DFT results

With hybrid DFT (HSE06), we obtain for CrSi (space group P63/mmc) (spins ferromagnetic) a magnetic moment per atom of 1.09 μB per atom. Calculations on Cu1 Ge2 O5 Sn1 (space group P3m1) (+1% (0001) biaxial strain) with DFT (LDA) yield a magnetic moment per atom of 0.04 μB per atom.